Computed values

With PBE0-D3(BJ) on r²SCAN+rVV10 geometries, we obtain for the reaction Hf-O + HBr → Hf-Br + H-O of one molecule with one Hf-O bond in Hf2Si2O5N2 with an amorphous structure (one Hf–O bond (2.01 Å) selected for a low-lying TS, with 5 O and 1 N on the attacked Hf, and 1 Si and 2 Hf on the leaving O, whose other bonds make angles of 94° and 162° with it) (remark: the same calculation in r2SCAN+rVV10 missed its lab check on reaction energies; a learned potential made the glass; other bonds change too; the search is unsure in glasses with a metal; the molecule falls apart with no barrier) an energy change on reaction, starting from the free gas and the gas-free glass (negative when favoured) of -0.08 eV. With r²SCAN+rVV10 on rev-vdW-DF2 geometries, we obtain for an ordered monolayer of the phosphonic acid C6H6F9O3P (R-PO(OH)2 → RPO3H* + H*, R = 1H,1H,2H,2H-perfluorohexyl, H* on a surface anion) on unmodified ZrO2(-111) in the monoclinic phase (3.38 × 10¹⁴ molecules/cm², 3 per cell) (remark: not checked against measurements) a per-molecule reaction energy ΔEr (from the uncoated surface and gaseous reactant, ΔEr < 0 favorable) of -3.80 eV. With r2SCAN meta-GGA, we obtain for Ti substituting for Ni at the coincidence interface of Si-terminated NiSi2(111) with O-terminated α-quartz SiO2(0001) (minimum-energy site, areal solute density 1/0.88 nm⁻², commensurate 7:4 surface cells, θ = 19.1°, ε(SiO2) = 2.4%, 2.4%) (remark: an idealized interface, with no sites tried inside the SiO2; the partner has distorted; the two sides sheared, so it depends on the coverage) a smallest Ti-O spacing around the Ti solute of 2.37 Å, a smallest Ti-Si spacing around the Ti solute of 2.45 Å, a smallest Ti-Ni spacing around the Ti solute of 2.70 Å, a Bader charge of the titanium solute of 1.37 e and a Ti solute Voronoi volume of 13.7 Å3. With r2SCAN meta-GGA, we obtain for AlSb (F-43m) with Ge replacing 1.56% of the Sb atoms (2.7×10²⁰ cm⁻³) (periodically arranged neutral impurities, cell dimensions from r2SCAN+rVV10 for the undoped crystal, no spin-orbit interaction) (remark: the same calculation in HSE06 missed its lab check) an optical effective mass of the valence-band holes of 0.406 m0 and an unscreened plasma frequency of 0.953 eV. With RPBE, we obtain for a 5-atom Zn cluster on bare cubic TaN(100), distorted (lowest form found, unreacted with the surface) (remark: the same calculation in r2SCAN+rVV10 missed its lab check; a larger cell may hold a lower, longer shape; a soft, vacancy-free slab, unlike the real crystal) a binding energy per atom relative to isolated adatoms (positive = bound) of 0.27 eV, an energy required to detach a single atom from the cluster onto the bare surface as an isolated adatom of 0.40 eV, an E_f/atom, referenced to the bulk metal of 0.32 eV, an Eb = (E_slab + n E_atom − E_cluster/slab)/n of 0.42 eV and an energy to split into supported clusters of 3 and 2 atoms of 0.56 eV. With r²SCAN ΔSCF on HSE06 geometries, we obtain for an O atom (bonded to 2 Si at 1.62 to 1.66 Å with an angle of 142°; 3.3 Å from the defect's centre; 0.9 Å into the amorphous SiO2 from the interface) at a Si dangling bond (backed by three Si, a centre of the Pb family) (charge 0; spin moment 1 μB; 0.8 Å into the Si0.75Ge0.25 from the interface) in a stack of SiO2 on Si0.75Ge0.25(110) strained to Si (remark: atoms' shifts narrowly missed their lab check; one small model of the interface; the mean of any spin-split line) a ΔBE (O 1s, same atom, with defect minus without) of 0.00 eV. With r²SCAN+rVV10, we obtain for GaN(10-10) (one OH per top Ga, one H per top N) after HF adsorption of 1.0 nm⁻² (0.99 nm² supercell) (remark: a rebuilt layer, which a real surface needn't reach) an initial mean Bader charge of surface Ga later bonded to 1 added F of 1.75 e, a Q_Bader (mean, after modification) of surface Ga bonded to 1 added F of 1.84 e, a starting mean length of the surviving Ga–N back bonds at surface Ga to which 1 added F will be bonded of 1.943 Å and a mean d(Ga–N) of intact back bonds, post-modification, surface Ga with 1 added F of 1.916 Å. With ωB97M-V with measured sublimation enthalpies, we obtain for the reaction Ru(PhEt)(chd)(g) + 5/2 CH3OH(g) → Ru(s) + 7 C2H4(g) + 5/2 CO(g) (PhEt: ethylbenzene, chd: 1,3-cyclohexadiene) (remark: this method missed its lab check) a heat of reaction at 298 K (ΔH) of 3.81 eV. Calculations on the SiO2 model cluster Si(OH)2F-OSi(OH)3 at the second intermediate of its silicon–oxygen bond cleavage by H3PO4 in aqueous medium (1 further explicit water, etchant at 1 mol/L, associative path; at this point: adduct) with ωB97M-V/SMD//B3LYP-D4 yield a Wiberg bond index of the Si–O bond to the leaving group of 0.34, an intrinsic atomic orbital (IAO) charge on the Si center of 1.95 e and a leaving O atom charge (IAO) of -0.85 e. With PBEsol on HSE06 geometries, we obtain for the (Al_Si + N_O) complex in hafnium silicate (HfSiO4) (#141) (charge +1, spin 1/2, about C1 symmetry, nucleus: Hf with 8 O at 2.04 to 2.42 Å, 3.32 Å from the atom with the most spin) (remark: this charge is never the stable one; the isotropic part lacks core polarization) an isotropic component of the ¹⁷⁷Hf hyperfine tensor of 8.31 MHz and a dipolar ¹⁷⁷Hf hyperfine coupling constant T (A∥ = a_iso + 2T) of 1.37 MHz. With rev-vdW-DF2, we obtain for an ordered monolayer of the thiol C12H26S (R-SH → RS* + ½ H2, R = dodecyl) on adsorbate-free Al(111) surface (3.63 × 10¹⁴ molecules/cm², 1 per cell) (remark: not checked against measurements) a bare-substrate work function of 4.27 eV. Calculations on a Ga atom (bonded to 4 O; to 6 O without the defect; 2.18 Å from the defect) at an O vacancy with one H 3.4 Å away (charge +1; as H on metal; the missing O was bonded to 1 In and 3 Ga; the metals nearest to the vacant site are Ga at 1.8 Å, Ga at 2.0 Å, Ga at 2.2 Å, In at 2.7 Å and Ga at 3.3 Å) in non-crystalline In-Ga oxide of metal composition In:Ga = 1:2 with r2SCAN meta-GGA (remark: such values missed their lab check; a learned potential made the glass) yield a C_Q (e²qQ/h) of ⁷¹Ga of 16.4 MHz and an EFG tensor asymmetry of 0.67. Calculations on the reaction Si-Si + NH3 → Si-NH2 + H-Si of one molecule with one Si-Si bond in silicon-rich hydrogenated amorphous silicon nitride (SiN:H) with 13% H (modelled as Si52N56H16) (at one 2.43 Å bond picked for a low transition state, with the attacked Si bonded to 3 N and 1 Si, and the leaving Si to 1 H, 2 N and 1 Si at angles of 106°, 110° and 117° to the bond) with r²SCAN+rVV10 (remark: the glass is a bond-switching model; other bonds change too) yield a zero-point energy correction to the reaction energy (relative to the free gas and the empty glass) of 0.12 eV. Calculations on the decomposition of *CHNC to *CH and *CN over ScSi(010) terminated by both Sc and Si (lattice constants c < a < b) with optB88-vdW//rev-vdW-DF2 (remark: the same calculation in rev-vdW-DF2 missed its lab check) yield an activation energy from the adsorbed reactant of 0.85 eV. With ωB97M-V//r²SCAN+rVV10, we obtain for the ligand transfer F* + NbCl5 → Cl* + NbFCl4, which hands Cl to the added Zr atom (originally bonded to 6 F) on β-phase ZrF4(100) with a single added ZrF4 unit (1.54 nm² supercell) (remark: not checked against measurements) an adsorption energy before reaction (negative if bound) of -1.21 eV, a reaction energy from the separated reactants to the separated products of 0.00 eV, an E(adsorbed products) − E(separated reactants) of -1.19 eV and an energy to desorb the gaseous product of 1.20 eV. With r²SCAN with semicore states, we obtain for an O atom (bonded to 1 In and 2 Ga at 1.87 to 2.09 Å) in non-crystalline In-Ga oxide of metal composition In:Ga = 1:5 (defect-free quenched configuration #5) (remark: such values missed their lab check; a learned potential made the glass) a C_Q(¹⁷O) of 4.67 MHz. Calculations on (Zn, W):ZrO2, antipolar orthorhombic Pbca, Zn/(all cations) = 3.12%, W/(all cations) = 3.12% (fully relaxed Zr30ZnWO64 supercell, one special quasi-random structure) with r²SCAN+rVV10 yield an effective coordination number of O of 3.4 and a mean bond length at O sites of 2.135 Å. Calculations on C_i in tetragonal hafnium oxide with HSE06 hybrid DFT yield a closest carbon–oxygen distance, charge state -2 of 1.43 Å. Calculations on the reaction Ga* + N2H4(g) → Ga(N2H4)* at a top Ga atom (originally bonded to 5 F) on fivefold-coordinated site on GaF3(01-12) (2.01 nm² supercell) with HSE06-D3(BJ)//r²SCAN+rVV10 (remark: not checked against measurements) yield a ligand uptake energy (negative = exothermic) of -2.44 eV. Calculations on a surface Ti atom (bonded to H and 9 Ti, and to S of the adsorbate; 0.1 Å below the adsorbate-free surface's top heavy atom) beside reacted EtSH (split into C2H5S (on Ti) and H (on Ti)) on bare Ti(0001) slab (0.84 nm⁻² coverage) with PBEsol ΔSCF on r²SCAN+rVV10 geometries (remark: its lab check passed, but had no case like this; other products may be lower) yield a BE(Ti 2p3/2) relative to the Fermi edge with single-line experimental calibration of 453.59 eV and a Ti 2p3/2 BE shift from the substrate signal of -0.15 eV. With PBE0-D3(BJ)//ωB97X-D3(BJ), we obtain for the gas-phase dissociative ionization e⁻ + YEt2(OH) → YEt2⁺ + OH + 2 e⁻ (remark: not checked against measurements) a thermochemical threshold Eth(0 K) of 10.46 eV. Calculations on Nb on W's site beside F on S's site in free-standing monolayer 2H-WS2 with HSE06 hybrid DFT (remark: not checked against measurements) yield a complex binding energy (energy cost of separating the pair) for neutral defects of 1.94 eV. Calculations on a Ga atom (bonded to 4 O; 3.10 Å from the defect) at interstitial H (charge -1; as a hydroxyl; nearest metals Zn at 2.4 Å, In at 2.7 Å, In at 3.1 Å, Ga at 3.1 Å and Ga at 3.2 Å) in amorphous In-Ga-Zn oxide (In:Ga:Zn = 4:1:1) with r2SCAN meta-GGA (remark: not checked against measurements; a learned potential made the glass; it may ionize in a larger cell; metals trap two of the electrons, and in HSE06 such forms are almost never as stable as charge +1; includes a lasting rearrangement of the glass; without the cell's charged background, about 0.2 eV higher per unit of positive charge; with the core hole its sign may differ) yield an initial-state chemical shift of the Ga 1s binding energy from its mean in the defect-free film of 0.10 eV and a ΔEB(Ga 1s, initial state) with respect to the same site in the defect-free cell of 0.20 eV. Calculations on polar o-Hf0.5Zr0.5O2 co-doped on the cation sublattice with Mg (3.12%) and Ta (6.25%) (zero external stress, single Zr15Hf14Ta2MgO64 SQS cell, concerted ferroelectric switching by O migration across the cation layers via Pbcm) with r²SCAN+rVV10 yield a mean anion–cation relative displacement of 0.699 Å and an effective charge of an anion over its travel of -2.02 e. Calculations on interstitial Pt in V2N (P-31m) with PBEsol on r²SCAN geometries (remark: not checked against measurements) yield a heat of solution of Pt from bulk platinum of 4.89 eV. With r²SCAN+rVV10, we obtain for Co-site Ti at the Si-terminated CoSi2(111)–BLG coincidence interface (one solute per 1.10 nm² of interface, 3:7 surface-cell match, rotation angle 10.9°, graphene under 0.1% and 0.1% in-plane strain) (remark: the same calculation in r2SCAN missed its lab check; an idealized interface, with no sites tried inside the graphene; a lower, rearranged form isn't counted) a Rice-Wang embrittlement energy per solute atom, signed negative for embrittlers and positive for cohesion enhancers, solute ending up on the CoSi2 fracture surface of -0.04 eV and a solute effect on work of separation, ΔW_sep per unit area, solute on the CoSi2 cleavage surface of -0.01 J/m^2. With TASK, we obtain for N on O's site near the interface of amorphous SiO2 on amorphous InGaZnO4 (3.0 Å into the amorphous InGaZnO4 from interface 1, at a site bonded to 1 Ga + 1 In + 2 Zn) (remark: one site in one model; includes a wider rearrangement of the stack; not converged with the cell's size; an unsure charge correction; its depth differs with its charge; the same calculation in HSE06 missed its lab check) an effective correlation energy U_eff at charge state +4 of -0.56 eV, an effective correlation energy U_eff at charge state +3 of -0.48 eV and an effective correlation energy U_eff at charge state +2 of -0.99 eV. Calculations on (B, La) co-doped layered hexagonal AlN with 4.17% B and 4.17% La on the cation sites, layers held flat (fully relaxed Al44B2La2N48 supercell, one special quasi-random structure) with HSE06 on r²SCAN+rVV10 geometries (remark: not checked against measurements) yield a ΔE vs. wurtzite (B4) of 296.6 meV per formula unit. Calculations on an N atom (in C4H12NSi; bonded to 2 C and Si) of the adsorbed product of the step O-H* + SiH2(NEt2)2 → O-SiH2(NEt2)* + HNEt2 on hydroxylated wurtzite ZnO(10-10), with 3.0 terminal OH, 3.0 bridging OH and 3.0 H2O per nm² of surface (0.75 nm⁻² coverage) with PBEsol ΔSCF on r²SCAN+rVV10 geometries (remark: its lab check passed, but had no case like this; the product may have lower forms) yield a N 1s BE (vs. E_vac of the adsorbate-free surface, one-point calibration to experiment) of 402.82 eV. With LAK on r²SCAN geometries, we obtain for an O atom (bonded to 2 Ga and 1 Zn; 3.44 Å from the defect) at interstitial H (charge -1; as a hydroxyl; nearest metals Zn at 2.2 Å, Zn at 2.5 Å, Ga at 2.7 Å, Ga at 2.8 Å and Ga at 3.0 Å) in non-crystalline Ga-Zn oxide of metal composition Ga:Zn = 1:1 (remark: such values missed their lab check; a learned potential made the glass; metals trap two of the electrons; the sign means little, as η is near 1) a C_Q(¹⁷O) of -4.00 MHz. With HSE06 ΔSCF on r²SCAN geometries, we obtain for a Zn atom (neighbours O at 1.88, 1.98 and 2.01 Å; H at 1.68 Å; nearest metal Zn at 2.88 Å; 1.68 Å from the defect) at an O vacancy with two H 4.1 and 4.2 Å away (charge 0; as two H on metals; the missing O was bonded to 4 In; the metals nearest to the vacant site are In at 2.3 Å, In at 2.6 Å, In at 2.6 Å, In at 2.8 Å and Zn at 3.0 Å) in non-crystalline In-Zn oxide of metal composition In:Zn = 1:2 (remark: not checked against measurements; a learned potential made the glass) a Zn 2p core-level shift (CLS) from the mean Zn binding energy in the pristine film of -0.01 eV. Calculations on the removal of one surface atom as H2O(g) on rearranged form of amorphous SiO2 with free OH, after adsorbing 2.8 HCl per nm² (1.45 nm² cell) with RPBE//r²SCAN+rVV10 (remark: not checked against measurements; a rebuilt layer, which a real surface needn't reach; an upper bound; one patch of a glass that a learned potential made) yield an energy cost of removal at the easiest site found, with any ligands abstracted from the surface of 0.33 eV.